First-principles data

[r2SCAN on HSE06 geometries] hafnon (hafnium silicate), F(O)–Ti(Hf), charge 0, spin 1/2, about Cs symmetry, nucleus: O with 1 Si at 1.63 Å, 1 Ti at 2.20 Å and 1 Hf at 2.21 Å, 2.2 Å from the atom with the most spin: eQV_zz/h at the ¹⁷O nucleus = 3.02 MHz, Voronoi spin population of the atom = 0.011 electrons
[DD-PBE0 on HSE06 geometries] C-type yttrium oxide, Hf(Y)–H(i), charge -1, spin 1/2, on the Y site with 6 O at a mean 2.28 Å, about C1 symmetry, nucleus: O with 4 Y at 2.21 to 2.30 Å, 2.25 Å from the atom with the most spin (remark: the sign means little, as η is near 1): eQV_zz/h at the ¹⁷O nucleus = -0.90 MHz
[r2SCAN on HSE06 geometries] wurtzite ZnO (P63mc), Rh on Zn's site, charge +2, spin 1/2, about Cs symmetry, nucleus: O with 4 Zn at 1.94 to 1.98 Å, 4.95 Å from the atom with the most spin, mean of 2 alike: eQV_zz/h at the ¹⁷O nucleus = -0.46 MHz, Voronoi spin population of the atom = 0.010 electrons
[r2SCAN on HSE06 geometries] rutile GeO2 (P42/mnm), Ga on Ge's site next to Si on Ge's site, charge +1, spin 1, about Cs symmetry, nucleus: O with 2 Ge at 1.98 to 2.01 Å and 1 Ga at 2.10 Å, with the most spin: eQV_zz/h at the ¹⁷O nucleus = -6.70 MHz, Voronoi spin population of the atom = 0.622 electrons
[r2SCAN on HSE06 geometries] o-hafnium oxide (Pca21, #29), Mg(Hf) center, charge -1, spin 1/2, about C1 symmetry, nucleus: O with 3 Hf at 2.05 to 2.14 Å, 2.83 Å from the atom with the most spin (remark: this charge is never the stable one; the electron may be partly the host's own): eQV_zz/h at the ¹⁷O nucleus = -1.19 MHz, Voronoi spin population of the atom = 0.019 electrons
[r2SCAN on HSE06 geometries] magnesium oxide (Fm-3m, #225), Na(Mg)–V(O), charge 0, spin 1/2, about C4v symmetry, nucleus: O with 6 Mg at 2.09 to 2.13 Å, 2.09 Å from the atom with the most spin, mean of 4 alike (remark: the sign means little, as η is near 1): eQV_zz/h at the ¹⁷O nucleus = -0.51 MHz
[r2SCAN on HSE06 geometries] alpha-alumina (R-3c, #167), Ga(Al)–Hf(Al), charge 0, spin 1/2, about C3 symmetry, nucleus: O with 2 Al at 1.80 Å and 1 Hf at 2.04 Å, 2.42 Å from the atom with the most spin, mean of 3 alike (remark: this charge is never the stable one): eQV_zz/h at the ¹⁷O nucleus = -2.85 MHz, Voronoi spin population of the atom = 0.102 electrons
[r2SCAN on HSE06 geometries] tetragonal SrTiO3 (I4/mcm), Na on Sr's site next to Na on Sr's site, charge -1, spin 1/2, about C1 symmetry, nucleus: O with 2 Ti at 1.89 to 2.08 Å and 2 Sr at 2.63 to 2.73 Å, 2.65 Å from the atom with the most spin, mean of 2 alike (remark: this charge is never the stable one; some of the distortion may be the host's own): eQV_zz/h at the ¹⁷O nucleus = -1.84 MHz, Voronoi spin population of the atom = 0.097 electrons
[r2SCAN on HSE06 geometries] monoclinic zirconia, Al(Zr)–Sc(Zr), charge -1, spin 1/2, about C1 symmetry, nucleus: O with 1 Al at 1.86 Å and 2 Zr at 2.04 to 2.16 Å, 2.66 Å from the atom with the most spin (remark: this charge is never the stable one): eQV_zz/h at the ¹⁷O nucleus = -0.78 MHz, Voronoi spin population of the atom = 0.046 electrons
[r2SCAN on HSE06 geometries] α-quartz silica (P3221, #154), Al(Si)–Zr(Si), charge 0, spin 1/2, about C1 symmetry, nucleus: O with 2 Si at 1.61 to 1.62 Å, 4.75 Å from the atom with the most spin (remark: HSE06, which gave the structure, may spread the hole too far): eQV_zz/h at the ¹⁷O nucleus = -4.71 MHz, Voronoi spin population of the atom = 0.033 electrons
[r2SCAN on HSE06 geometries] anatase (titanium dioxide), vanadium atom occupying a Ti lattice site, charge -1, spin 1, about C2v symmetry, nucleus: O with 1 V at 1.93 Å and 2 Ti at 1.94 to 1.95 Å, 1.93 Å from the atom with the most spin: eQV_zz/h at the ¹⁷O nucleus = -0.45 MHz, Voronoi spin population of the atom = -0.011 electrons
[DD-PBE0 on HSE06 geometries] HfZrO4 (Pc), La on Hf's site next to a vacancy of O, polar orthorhombic phase, Hf and Zr in alternate (001) planes, charge 0, spin 1/2, on the O site with 2 Hf and 1 Zr at a mean 2.11 Å, about C1 symmetry, nucleus: O with 1 Hf at 2.10 Å, 2 Zr at 2.13 to 2.26 Å and 1 La at 2.49 Å, 5.95 Å from the atom with the most spin (remark: the sign means little, as η is near 1): eQV_zz/h at the ¹⁷O nucleus = -1.38 MHz
[DD-PBE0 on HSE06 geometries] hexagonal La2O3 (P-3m1), F on O's site next to a vacancy of O, charge -3, spin 1, on the O site with 6 La at a mean 2.73 Å and the O site with 4 La at a mean 2.39 Å, about C1 symmetry, nucleus: O with 4 La at 2.36 to 2.45 Å, 5.97 Å from the atom with the most spin (remark: the ground state is unsure; the sign means little, as η is near 1): eQV_zz/h at the ¹⁷O nucleus = 0.38 MHz
[r2SCAN on HSE06 geometries] ZrSiO4 (I41/amd), Al on Si's site next to interstitial H, charge -1, spin 1/2, about C1 symmetry, nucleus: O with 1 H at 0.98 Å, 1 Al at 1.78 Å and 2 Zr at 2.25 to 2.35 Å, 2.25 Å from the atom with the most spin (remark: this charge is never the stable one): eQV_zz/h at the ¹⁷O nucleus = -6.36 MHz, Voronoi spin population of the atom = 0.025 electrons